DFT results

With DFT (PBE), we obtain for a neutral Al vacancy in ScAlSb2 in R3m (28-atom cell) a net spin magnetization integrated over the cell of 0.998 Bohr magnetons and a maximum spin magnetic moment on a single atom of 0.081 Bohr magnetons.
With DFT (PBE), we obtain for an Oᵢ⁰ center in ScGaN₂ in Cm (32-atom supercell at +1% (112̄0) epitaxial strain) a largest displacement of a host atom of 0.608 Å.
With DFT (PBEsol), we obtain for Mg₃SiGe₂N₃P₃ in P31m a bulk modulus B0 of 84 GPa.
Calculations on Al12P10SbAs in Amm2 with DFT-LDA (remark: doubtful: it includes the strain energy of another functional's geometry) yield an Al₆P₅As–Al₆P₅Sb mixing energy (Pmm2 endmembers as reference) of 1.411 meV/atom.
With DFT (PBE), we obtain for InAlO₃ in R3c a computed band gap Eg of 2.5 eV.
With r²SCAN+rVV10, we obtain for a Hᵢ⁰ center in spinel Hf₃N₄ (28-atom simulation cell, N-rich chemical potentials) (remark: doubtful: it includes the strain energy of another functional's geometry) an E_form of 1.2 eV.
With SevenNet-0+D3(BJ) (machine-learned potential), we obtain for a two-dimensional crystal of BiSbTe₃ in P2/m (2 monolayers) a cleavage energy of 0.4 J m⁻².
With DFT (PBEsol), we obtain for a neutral Ge vacancy (site 4 of 4) in Sn3Si5C4Ge4 in P3m1 (48-atom cell) a DOS near EF (about ±0.4 eV) of 0.125 states/eV per atom.
With PW91, we obtain for a (100)-oriented CoNiSi₂ surface in Pmn2₁ (t_film = 9.5 Å) a work function φ of 4.7 eV.
Calculations on Fe₄SiGeO₈ in F4̄3m with CHGNet 0.3.0 (machine-learned potential) yield a vt (polycrystal) of 2.310 km/s and a Debye temperature from elastic wave velocities of 352.8 K.
Calculations on a V_Ta⁰ center in Ta₂NbC₃ in Immm (30-atom simulation cell) with DFT (PBE) yield a mean radial displacement of the defect's first coordination shell (positive outward) of 0.049 Å and a largest displacement of a host atom of 0.116 Å.
With r2SCAN meta-GGA, we obtain for the (11-20) surface of InAlN2 in P3m1 (8.3 Å film) (remark: doubtful: it includes the strain energy of another functional's geometry) a surface energy per unit area of 1.5 J m⁻².
Calculations on SnGeF₄ in P2₁ with HSEsol yield a computed band gap Eg of 4.7 eV.
With PBE+D3, we obtain for a (112̄0)-oriented SnCd₂Se₂Te surface in P3̄m1 (t_film = 4.2 Å) a computed lowest direct bandgap of 1.486 eV.
Calculations on SrScSi₄ in I4̄m2 with r2SCAN meta-GGA yield a DOS near EF (about ±0.2 eV) of 0.338 states/eV per atom.
Calculations on LaThW₂B₈ in Amm2 with PET-MAD-S 1.6 (machine-learned potential) yield a formation energy per atom of -0.6 eV atom⁻¹.
With MACE-MPA-0+D3(BJ) (machine-learned potential), we obtain for Sb₄S₃Te₃ in Cm a VRH shear modulus G of 16.06 GPa, an isotropic Young's modulus in the Voigt–Reuss–Hill (VRH) scheme of 41.55 GPa and a Hill-averaged Poisson ratio of 0.294.
Calculations on Ba4ZrTiSn2O12 in I4/mmm with DFT-LDA (remark: doubtful: it includes the strain energy of another functional's geometry) yield a Ba₂TiSnO₆–Ba₂ZrSnO₆ mixing energy (P4/mmm endmembers as reference) of -2.634 meV/atom.
With DFT-LDA, we obtain for a (100)-oriented YMnAl surface in P4/nmm (t_film = 10.5 Å) a work function φ of 3.4 eV.
With r2SCAN meta-GGA, we obtain for a V_P⁰ center in In₂AlPAs₂ in Cm (pure-element reservoirs, 36-atom supercell) (remark: doubtful: it includes the strain energy of another functional's geometry) an E_form of 3.4 eV.
With DFT (PBE), we obtain for a V_W⁰ center in NbW₂ in I4/mmm (27-atom simulation cell, W-rich chemical potentials) an E_form of 3.8 eV.
With DFT (PBEsol), we obtain for a sheet of Ga2SeS (remark: doubtful) an ionization potential of 5.9 eV.
Calculations on a Se_Pb⁰ center (site 2 of 6) in Pb₆SSe₃Te₂ in Pm (24-atom simulation cell) with HSE06 hybrid DFT yield a computed max. energy gap near EF of 0.798 eV and a computed energy gap between occupied and unoccupied states of 0.798 eV.
With rev-vdW-DF2, we obtain for a sheet of NbSeTe in P63mc (1 layer) a formation energy per atom of -0.6 eV atom⁻¹.